Calculated properties

| Formula | Symmetry | Case | Functional | Result |
|---|---|---|---|---|
| β-Ga2O3 | C2/m | Zn on Ga's site next to Zn on Ga's site, charge -1, spin 1/2, on the Ga site with 4 O at a mean 1.84 Å and the Ga site with 4 O at a mean 1.84 Å, about Cs symmetry, nucleus: Ga with 6 O at 1.95 to 2.02 Å, 3.46 Å from the atom with the most spin | PBEsol on HSE06 geometries | ⁶⁹Ga nuclear quadrupole coupling eQV_zz/h -11.5 MHz; net unpaired spin inside the atomic Voronoi polyhedron -0.001 electrons |
| α-gallium mononitride | - | Hg_Ga defect, charge 0, spin 1/2, about Cs symmetry, nucleus: Ga with 4 N at 1.92 to 1.95 Å, 4.79 Å from the atom with the most spin, mean of 2 alike | DFT-HSE06 | ⁶⁹Ga nuclear quadrupole coupling eQV_zz/h -8.08 MHz; η 0.13; net unpaired spin inside the atomic Voronoi polyhedron 0.001 electrons; d-projected spin magnetization within the atom's PAW sphere 0.001 electrons |